According to r2SCAN+rVV10, KNaAu2Se2 (P21/m) has a ρ of 6.49 g/cm³, a signed distance to the hull of all other phases (positive above) of 18 meV/atom and a cohesive energy of the solid of 3.25 eV/atom.
At the r2SCAN+rVV10 level, orthorhombic Cs₃Sn₂Cl₇ (Fmm2, No. 42) shows a magnetic moment of 0.00 μB per atom.